Simulation summary

Lu$_{2}$Ga$_{2}$B$_{4}$O$_{11}$N (P1, #1) / DFT (PBEsol) / largest local spin magnetic moment μ$_{spin}$: 0.459 μB